r2SCAN gives TiSnF6 (space group R-3) a density of 3.70 g/cm³ and a cohesive energy of 4.82 eV/atom.

r2SCAN predicts that MgScCrS4 (space group Imma) has a density of 2.93 g/cm³, an energy above competing phases of 27 meV/atom and a cohesive energy of 4.63 eV/atom.

r2SCAN gives TmS (space group P63/mmc) a density of 8.36 g/cm³, an energy above competing phases of 25 meV/atom and a states at Fermi level of 0.41 per eV per atom.

r2SCAN predicts that LuSn3 (space group Cmcm) has a density of 8.57 g/cm³, an energy above competing phases of 18 meV/atom, a cohesive energy of 3.89 eV/atom and a states at Fermi level of 0.34 per eV per atom.

r2SCAN+rVV10 gives GaAs5 (space group Pna21) a density of 5.24 g/cm³, an energy above competing phases of 94 meV/atom and a cohesive energy of 3.11 eV/atom.

r2SCAN predicts that MgGaAsS (space group R3m) has a density of 3.64 g/cm³, an energy above competing phases of 94 meV/atom and a cohesive energy of 3.56 eV/atom.

r2SCAN gives ScGaAs2 (space group Cmc21) a density of 5.00 g/cm³, an energy above competing phases of 252 meV/atom and a cohesive energy of 3.92 eV/atom.

r2SCAN gives NaPbBiTe3 (space group Imm2) a density of 6.79 g/cm³, an energy above competing phases of 19 meV/atom and a cohesive energy of 2.75 eV/atom.

r2SCAN predicts that ordered Zr0.5Ti0.5 (space group Pmma) has a density of 5.67 g/cm³, a cohesive energy of 5.14 eV/atom and a states at Fermi level of 0.905 per eV per atom.

r2SCAN+U gives Cu5MgO8 (space group I-4m2) a density of 5.54 g/cm³ and an energy above competing phases of 95 meV/atom.

r2SCAN predicts that BiMgSbO6 (space group P42nm) has a density of 6.95 g/cm³, an energy above competing phases of 15 meV/atom and a cohesive energy of 4.26 eV/atom.

PBEsol gives Y5Co2Bi (space group I4/mcm) a density of 6.70 g/cm³ and a states at Fermi level of 1.15 per eV per atom.

r2SCAN predicts that ordered Co2Sn3Te1.5S1.5 (space group R3) has a density of 6.91 g/cm³, an energy above competing phases of 52 meV/atom and a cohesive energy of 3.61 eV/atom.

revTPSS predicts that VFe3 (space group Fm-3m) has a density of 8.09 g/cm³ and a states at Fermi level of 0.48 per eV per atom.

PBEsol gives HoScMg (space group Pnma) a density of 5.13 g/cm³ and a states at Fermi level of 1.24 per eV per atom.

r2SCAN gives Y4TaN5 (space group C2/m) a density of 7.47 g/cm³, an energy above competing phases of 47 meV/atom, a cohesive energy of 6.62 eV/atom and a states at Fermi level of 0.20 per eV per atom.

r2SCAN+U predicts that La2MnO4 (space group P42/ncm) has a density of 6.39 g/cm³ and an energy above competing phases of 71 meV/atom.

r2SCAN gives CsFe4Te4 (space group Cmmm) a density of 5.02 g/cm³, an energy above competing phases of 26 meV/atom, a cohesive energy of 3.52 eV/atom and a states at Fermi level of 0.09 per eV per atom.

r2SCAN predicts that Ni3S2 (space group R32) (no spin) has a density of 6.08 g/cm³, a cohesive energy of 4.38 eV/atom and a states at Fermi level of 0.406 per eV per atom. In the lab, Ni3S2 (R32) shows a cohesive energy of 4.3 eV per atom. In the lab, Ni3S2 (rhombohedral, R32) shows a density of 5.867 g/cm³ (300 K).

r2SCAN+rVV10 gives In3O4 (space group R-3m) a density of 6.94 g/cm³ and a cohesive energy of 4.46 eV/atom.

r2SCAN+rVV10 predicts that PbGeTeSe (space group Pmn21) has a density of 7.18 g/cm³, an energy above competing phases of 37 meV/atom and a cohesive energy of 3.41 eV/atom.

r2SCAN predicts that Hf2O (space group P42/mnm) has a density of 13.39 g/cm³, a cohesive energy of 6.98 eV/atom and a states at Fermi level of 0.374 per eV per atom.

r2SCAN predicts that La3GaO6 (space group Cmc21) has a density of 6.12 g/cm³, an energy above competing phases of -6 meV/atom and a cohesive energy of 6.51 eV/atom.

r2SCAN+U gives LuCuO2 (space group P63/mmc) a density of 7.74 g/cm³ and an energy above competing phases of 24 meV/atom.